DFT results

LAK on r2SCAN geometries predicts that an In atom (bonded to 5 O; 3.92 Å from the defect) at an O vacancy (charge 0; the missing O was bonded to 1 In and 2 Ga; nearest metals Ga at 1.7 Å, In at 2.0 Å, Ga at 2.1 Å, Ga at 3.0 Å and Zn at 3.3 Å) in a-InGaZnO4 (cooling rate 270 K/ps) (remark: such values missed their lab check, which had only other elements; a learned potential made the glass; the sign means little, as η is near 1) has a quadrupole coupling C_Q of ¹¹⁵In of -101 MHz.